compound & case & theory & remark & ⁶⁷Zn quadrupole coupling C_Q (eQV_zz/h) [MHz] \\
\hline
amorphous InGaZnO₄ with a low mass density of 5.24 g cm⁻³ & Zn atom (bonded to 5 O at 1.99 to 2.15 Å), quenched sample no. 5, free of defects & r2SCAN with semicore states & such values missed their lab check; a learned potential made the glass & 13.9 \\